DFT-PBEsol gives TaZr₃Mo₃Al in No. 146 an elastic stiffness constant C33 of 238.6 GPa, an elastic stiffness constant C44 of 61.66 GPa, a Poisson's ratio (Voigt–Reuss–Hill average) of 0.340, a polycrystalline longitudinal elastic wave velocity vl of 5.156 km s⁻¹, a polycrystalline shear wave velocity of 2.536 km s⁻¹ and an elastic Debye temperature θD of 324.6 K. DFT-PBEsol gives Zr₂Ge in No. 129 an elastic stiffness constant C33 of 280.1 GPa, an elastic stiffness constant C44 of 70.36 GPa and a Poisson's ratio (Voigt–Reuss–Hill average) of 0.288. DFT-PBEsol gives MgAg2PbS4 in P-42m an elastic stiffness constant C33 of 68.28 GPa, an elastic stiffness constant C44 of 20.17 GPa, a Poisson's ratio (Voigt–Reuss–Hill average) of 0.393, a polycrystalline longitudinal elastic wave velocity vl of 3.904 km s⁻¹, a polycrystalline shear wave velocity of 1.640 km s⁻¹ and an elastic Debye temperature θD of 191.5 K. rVV10 gives Sc₂CH₂ in No. 164 an elastic stiffness constant C33 of 203.6 GPa, an elastic stiffness constant C44 of 81.28 GPa, a Poisson's ratio (Voigt–Reuss–Hill average) of 0.207, a polycrystalline longitudinal elastic wave velocity vl of 8.546 km s⁻¹, a polycrystalline shear wave velocity of 5.196 km s⁻¹ and an elastic Debye temperature θD of 770.8 K. DFT (LDA) gives Pb₂CdSe₃ in No. 164 an elastic stiffness constant C33 of 88.74 GPa, an elastic stiffness constant C44 of 34.10 GPa, a Poisson's ratio (Voigt–Reuss–Hill average) of 0.326, a polycrystalline longitudinal elastic wave velocity vl of 3.455 km s⁻¹, a polycrystalline shear wave velocity of 1.757 km s⁻¹ and an elastic Debye temperature θD of 199.6 K. DFT-PBEsol gives Ti₂AgAl₃ in No. 156 an elastic stiffness constant C33 of 232.8 GPa, an elastic stiffness constant C44 of 35.70 GPa, a Poisson's ratio (Voigt–Reuss–Hill average) of 0.343, a polycrystalline longitudinal elastic wave velocity vl of 5.668 km s⁻¹, a polycrystalline shear wave velocity of 2.773 km s⁻¹ and an elastic Debye temperature θD of 364.7 K. DFT-PBEsol gives Sc₂Se₃ in No. 167 an elastic stiffness constant C33 of 113.1 GPa, an elastic stiffness constant C44 of 37.85 GPa, a Poisson's ratio (Voigt–Reuss–Hill average) of 0.318, a polycrystalline longitudinal elastic wave velocity vl of 4.898 km s⁻¹, a polycrystalline shear wave velocity of 2.533 km s⁻¹ and an elastic Debye temperature θD of 294.6 K. DFT-PBEsol predicts that TaWSi₂As₂ in No. 99 has an elastic stiffness constant C33 of 364.1 GPa, an elastic stiffness constant C44 of 122.0 GPa, a direction-averaged Drude plasma frequency of 3.427 eV, an unscreened plasma energy in the basal plane of 3.618 eV, a bare c-axis plasma frequency ωp,c of 3.009 eV and a direction-averaged ρλ of 21.35 10⁻¹⁶ Ω m². DFT-HSE06 predicts that FrScSe₂ in No. 194 has an elastic stiffness constant C33 of 87.77 GPa, an elastic stiffness constant C44 of 23.05 GPa, a Poisson's ratio (Voigt–Reuss–Hill average) of 0.249, a polycrystalline longitudinal elastic wave velocity vl of 3.536 km s⁻¹, a polycrystalline shear wave velocity of 2.043 km s⁻¹ and an elastic Debye temperature θD of 217.5 K. DFT-PBEsol predicts that LaRhSiN in No. 129 has an elastic stiffness constant C33 of 317.1 GPa, an elastic stiffness constant C44 of 76.14 GPa, a Poisson's ratio (Voigt–Reuss–Hill average) of 0.294, a polycrystalline longitudinal elastic wave velocity vl of 5.996 km s⁻¹, a polycrystalline shear wave velocity of 3.241 km s⁻¹ and an elastic Debye temperature θD of 426.6 K. HISS predicts that Hf₂WAl₃ in No. 166 has an elastic stiffness constant C33 of 310.0 GPa, an elastic stiffness constant C44 of 131.7 GPa, a Poisson's ratio (Voigt–Reuss–Hill average) of 0.212, a polycrystalline longitudinal elastic wave velocity vl of 5.628 km s⁻¹, a polycrystalline shear wave velocity of 3.401 km s⁻¹ and an elastic Debye temperature θD of 432.3 K. DFT-PBEsol predicts that Ca₂Rh₃Al in No. 166 has an elastic stiffness constant C33 of 193.6 GPa, an elastic stiffness constant C44 of 36.10 GPa, a direction-averaged Drude plasma frequency of 3.757 eV, an unscreened plasma energy in the basal plane of 3.591 eV, a bare c-axis plasma frequency ωp,c of 4.069 eV and a direction-averaged ρλ of 16.70 10⁻¹⁶ Ω m². rVV10 predicts that Zr₃SSeTe₄ in No. 156 has an elastic stiffness constant C33 of 41.76 GPa, an elastic stiffness constant C44 of 11.65 GPa and a Poisson's ratio (Voigt–Reuss–Hill average) of 0.248. DFT-PBEsol predicts that Y₃CuGa₂Al₃ in No. 189 has an elastic stiffness constant C33 of 152.4 GPa, an elastic stiffness constant C44 of 89.54 GPa, a Poisson's ratio (Voigt–Reuss–Hill average) of 0.214, a polycrystalline longitudinal elastic wave velocity vl of 5.679 km s⁻¹, a polycrystalline shear wave velocity of 3.427 km s⁻¹ and an elastic Debye temperature θD of 420.6 K. DFT-PBEsol gives GaAl₂N₂P in No. 119 an elastic stiffness constant C33 of 184.4 GPa, an elastic stiffness constant C44 of 91.72 GPa, a Poisson's ratio (Voigt–Reuss–Hill average) of 0.295, an estimated Vickers hardness (empirical correlation) of 10.17 GPa, a polycrystalline longitudinal elastic wave velocity vl of 7.887 km s⁻¹ and a polycrystalline shear wave velocity of 4.255 km s⁻¹. DFT-PBEsol predicts that HgCd₂S₃ in No. 119 has an elastic stiffness constant C33 of 72.66 GPa, an elastic stiffness constant C44 of 25.44 GPa, a Poisson's ratio (Voigt–Reuss–Hill average) of 0.373, a polycrystalline longitudinal elastic wave velocity vl of 3.811 km s⁻¹, a polycrystalline shear wave velocity of 1.714 km s⁻¹ and an elastic Debye temperature θD of 196.7 K. DFT-HSE06 predicts that W3Si4 in I4/mmm has an elastic stiffness constant C33 of 525.7 GPa, an elastic stiffness constant C44 of 234.9 GPa, a Poisson's ratio (Voigt–Reuss–Hill average) of 0.191, a polycrystalline longitudinal elastic wave velocity vl of 6.718 km s⁻¹, a polycrystalline shear wave velocity of 4.154 km s⁻¹ and an elastic Debye temperature θD of 570.3 K. DFT-HSE06 predicts that Hf₃Ag in No. 123 has an elastic stiffness constant C33 of 154.5 GPa, an elastic stiffness constant C44 of 68.81 GPa, a Poisson's ratio (Voigt–Reuss–Hill average) of 0.276, a polycrystalline longitudinal elastic wave velocity vl of 3.814 km s⁻¹, a polycrystalline shear wave velocity of 2.122 km s⁻¹ and an elastic Debye temperature θD of 253.9 K. DFT-PBEsol gives Hf₄SiC₂As in No. 187 an elastic stiffness constant C33 of 317.1 GPa, an elastic stiffness constant C44 of 146.9 GPa, a Poisson's ratio (Voigt–Reuss–Hill average) of 0.233, a polycrystalline longitudinal elastic wave velocity vl of 5.359 km s⁻¹, a polycrystalline shear wave velocity of 3.160 km s⁻¹ and an elastic Debye temperature θD of 420.0 K. DFT-PBEsol predicts that CaNiAsN in P4/nmm has an elastic stiffness constant C33 of 232.3 GPa, an elastic stiffness constant C44 of 66.50 GPa, a Poisson's ratio (Voigt–Reuss–Hill average) of 0.300, a polycrystalline longitudinal elastic wave velocity vl of 5.796 km s⁻¹, a polycrystalline shear wave velocity of 3.098 km s⁻¹ and an elastic Debye temperature θD of 422.3 K. DFT-PBEsol predicts that CoNi₂Al₃ in No. 123 has an elastic stiffness constant C33 of 227.2 GPa, an elastic stiffness constant C44 of 135.9 GPa, a Poisson's ratio (Voigt–Reuss–Hill average) of 0.288, a polycrystalline longitudinal elastic wave velocity vl of 6.947 km s⁻¹, a polycrystalline shear wave velocity of 3.791 km s⁻¹ and an elastic Debye temperature θD of 556.4 K. DFT-PBEsol gives V2Ir3Ga in P4/mmm an elastic stiffness constant C33 of 387.2 GPa, an elastic stiffness constant C44 of 137.5 GPa, a direction-averaged Drude plasma frequency of 5.837 eV, an unscreened plasma energy in the basal plane of 6.169 eV, a bare c-axis plasma frequency ωp,c of 5.111 eV and a direction-averaged ρλ of 7.744 10⁻¹⁶ Ω m². DFT-PBEsol predicts that CsYW₂O₈ in No. 164 has an elastic stiffness constant C33 of 22.39 GPa, an elastic stiffness constant C44 of 11.32 GPa, a Poisson's ratio (Voigt–Reuss–Hill average) of 0.257, a polycrystalline longitudinal elastic wave velocity vl of 2.957 km s⁻¹, a polycrystalline shear wave velocity of 1.691 km s⁻¹ and an elastic Debye temperature θD of 201.9 K. DFT-PBEsol predicts that Y₂CoNiB₂N₂ in No. 115 has an elastic stiffness constant C33 of 380.7 GPa, an elastic stiffness constant C44 of 114.4 GPa, a Poisson's ratio (Voigt–Reuss–Hill average) of 0.263, a polycrystalline longitudinal elastic wave velocity vl of 7.420 km s⁻¹, a polycrystalline shear wave velocity of 4.208 km s⁻¹ and an elastic Debye temperature θD of 625.6 K. DFT-PBEsol gives SrAl₂Se₄ in No. 97 an elastic stiffness constant C33 of 101.2 GPa, an elastic stiffness constant C44 of 23.40 GPa, a Poisson's ratio (Voigt–Reuss–Hill average) of 0.243, a polycrystalline longitudinal elastic wave velocity vl of 3.891 km s⁻¹, a polycrystalline shear wave velocity of 2.267 km s⁻¹ and an elastic Debye temperature θD of 252.8 K. DFT-r2SCAN predicts that BaSrNi2Si2 in P4mm has an elastic stiffness constant C33 of 31.65 GPa, an elastic stiffness constant C44 of 9.78 GPa, a Poisson's ratio (Voigt–Reuss–Hill average) of 0.238, a polycrystalline longitudinal elastic wave velocity vl of 3.425 km s⁻¹, a polycrystalline shear wave velocity of 2.009 km s⁻¹ and an elastic Debye temperature θD of 225.5 K. DFT (LDA) predicts that BaCaBO₃F in No. 174 has an elastic stiffness constant C33 of 217.6 GPa, an elastic stiffness constant C44 of 28.29 GPa, a Poisson's ratio (Voigt–Reuss–Hill average) of 0.329, a polycrystalline longitudinal elastic wave velocity vl of 5.705 km s⁻¹, a polycrystalline shear wave velocity of 2.879 km s⁻¹ and an elastic Debye temperature θD of 398.9 K. DFT-PBEsol gives Ta₃TiCN₃ in No. 99 an elastic stiffness constant C33 of 723.9 GPa, an elastic stiffness constant C44 of 117.8 GPa, a Poisson's ratio (Voigt–Reuss–Hill average) of 0.271, a polycrystalline longitudinal elastic wave velocity vl of 6.681 km s⁻¹, a polycrystalline shear wave velocity of 3.742 km s⁻¹ and an elastic Debye temperature θD of 569.2 K. DFT-PBEsol gives B₃N₂P in No. 119 an elastic stiffness constant C33 of 566.8 GPa, an elastic stiffness constant C44 of 291.6 GPa, a Poisson's ratio (Voigt–Reuss–Hill average) of 0.148, an estimated Vickers hardness (empirical correlation) of 38.10 GPa, a polycrystalline longitudinal elastic wave velocity vl of 13.54 km s⁻¹ and a polycrystalline shear wave velocity of 8.706 km s⁻¹. DFT-r2SCAN predicts that Sc₃As₂Bi in No. 164 has an elastic stiffness constant C33 of 130.3 GPa, an elastic stiffness constant C44 of 61.16 GPa, a Poisson's ratio (Voigt–Reuss–Hill average) of 0.258, a polycrystalline longitudinal elastic wave velocity vl of 4.871 km s⁻¹, a polycrystalline shear wave velocity of 2.780 km s⁻¹ and an elastic Debye temperature θD of 325.8 K. DFT-PBEsol gives CaCuAl₄Ge₂ in No. 166 an elastic stiffness constant C33 of 118.6 GPa, an elastic stiffness constant C44 of 45.76 GPa, a Poisson's ratio (Voigt–Reuss–Hill average) of 0.231, a polycrystalline longitudinal elastic wave velocity vl of 5.896 km s⁻¹, a polycrystalline shear wave velocity of 3.486 km s⁻¹ and an elastic Debye temperature θD of 430.8 K. DFT-PBEsol predicts that Ti₃Ir₂Pd in No. 123 has an elastic stiffness constant C33 of 304.5 GPa, an elastic stiffness constant C44 of 79.47 GPa, a direction-averaged Drude plasma frequency of 4.802 eV, an unscreened plasma energy in the basal plane of 5.236 eV, a bare c-axis plasma frequency ωp,c of 3.786 eV and a direction-averaged ρλ of 8.300 10⁻¹⁶ Ω m².